Computed values

- palladium mercury rhodium oxide (PdHgRh2O6) (space group Cmmm, orthorhombic), sulfur replacing oxygen (SO) (2-fold site), 1 in 18: HSE06 density of states within about 0.4 eV of the Fermi energy 0.347 states/eV per atom
- hexagonal SnTi3, arsenic replacing tin (AsSn), 1 in 6: r2SCAN+SOC density of states within about 0.4 eV of the Fermi energy 1.095 states/eV per atom
- rhenium silver fluoride (ReAgF6) (space group R-3, rhombohedral), iron replacing rhenium (FeRe), 1 in 4: HSE06 density of states within about 0.4 eV of the Fermi energy 0.145 states/eV per atom, DOS spin polarization near EF 99.99 %, total spin moment per cell 9 Bohr magnetons, maximum atom-resolved spin moment 4.148 Bohr magnetons
- magnesium yttrium scandium selenide (MgY3Sc3Se8) (space group R-3m, rhombohedral), neutral scandium interstitial (Sc_i), 30-atom cell: HSEsol density of states within about 0.4 eV of the Fermi energy 0.369 states/eV per atom
- Y2ZnSi (space group C2/m): PBEsol density of states within about 0.4 eV of the Fermi energy 0.507 states/eV per atom
- WNbSi3C5 (space group P3m1, trigonal): HISS+SOC density of states within about 0.4 eV of the Fermi energy 0.214 states/eV per atom
- In5AlN4P2 (space group P3m1), Zn substituting for In (site 5 of 5), 20% Zn: PBEsol density of states within about 0.4 eV of the Fermi energy 0.143 states/eV per atom
- NbPtGe (space group Pnma): HSEsol density of states within about 0.4 eV of the Fermi energy 0.425 states/eV per atom
- chromium gallium carbide MAX phase, nickel replacing gallium (NiGa), 1 in 8: r2SCAN density of states within about 0.4 eV of the Fermi energy 0.835 states/eV per atom
- SnPt4Se10 (space group P-3m1): GFN1-xTB (tight binding) density of states within about 0.4 eV of the Fermi energy 0.425 states/eV per atom
- Ge7C (space group P-43m, cubic), neutral germanium vacancy (VGe) (next to 4 Ge), 32-atom cell: optB88-vdW density of states within about 0.4 eV of the Fermi energy 0.263 states/eV per atom
- Cr5Ge3C (space group P63/mcm, hexagonal), manganese replacing chromium (MnCr) (8-fold site), 1 in 20: r2SCAN (remark: doubtful) density of states within about 0.4 eV of the Fermi energy 0.643 states/eV per atom, DOS spin polarization near EF 34.91 %, total spin moment per cell 37.87 Bohr magnetons, maximum atom-resolved spin moment 3.034 Bohr magnetons